Calculated properties

When tetrakis(dimethylamido)molybdenum adsorbed on a full inhibitor layer of aniline (bound by aniline → C6H6N* + ½ H2; 4.5 per nm²) on TiN (100), bare (1.78 nm² cell) is calculated with transition-state theory on optB88-vdW//r2SCAN+rVV10 (remark: not checked against measurements; its electronic state is in doubt; with estimated vibrations), the log10 of the rate constant of molecular desorption in s⁻¹ (150 °C) is 9.6, the log10 of the rate constant of molecular desorption in s⁻¹ (250 °C) is 11.3 and the log10 of the rate constant of molecular desorption in s⁻¹ (350 °C) is 12.5.
We ran LAK on r2SCAN geometries on an O atom (bonded to 1 In, 1 Ga and 1 Zn at 1.85 to 2.07 Å) in a-InGaZnO4 model prepared by cooling at 270 K/ps (defect-free, quenched sample 3) (remark: such values missed their lab check; a learned potential made the glass) and found that its quadrupole coupling C_Q of ¹⁷O is 4.33 MHz.
We ran r2SCAN on r2SCAN+rVV10 geometries on a freestanding nanosheet of polar Pmn2_1-phase HfO2 with (110) faces and 5 cation layers (indexed on a 3.4 × 5.1 × 3.8 Å cell, with 1 HF taken up on each face per 47 Å² cell) (remark: not checked against measurements) and found that its surface energy (mean of both faces, relative to the crystal and free HF at 0 K) is 0.65 J/m2, its energy relative to the bulk monoclinic (P21/c) phase and free HF at 0 K is 313.0 meV per cation, its energy of the crystal that it was cut from relative to the bulk monoclinic (P21/c) phase is 125.0 meV per cation and its energy change from the bare film (per HF taken up, negative if favorable) is -2.234 eV.
We ran ωB97M-V//ωB97X-D3(BJ) on gaseous Ni(NMe2)2 (name: bis(dimethylamido)nickel) (remark: a ground state's spin is unsure; spin-contaminated) and found that its change in the cation's energy on relaxing from the neutral's geometry is -0.07 eV.